Simulation summary

Crystal, System, Functional, Remark, "²H nuclear quadrupole coupling constant C_Q (mean absolute value, 8 sites) [MHz]", Lowest absolute value of C_Q(²H) across 8 sites [MHz], Largest absolute ²H quadrupole coupling constant C_Q among 8 sites [MHz], 1σ variation over 8 sites in the unsigned ²H NMR quadrupolar coupling C_Q [MHz]
"InGaZnO4 (amorphous, quench rate = 270 K/ps)", hydroxyl's H at an O vacancy holding two H (charge +2), LAK on r2SCAN geometries, "such values missed their lab check, which had only other elements; a learned potential made the glass; some sites include a lasting rearrangement of the glass", 0.251, 0.219, 0.267, 0.020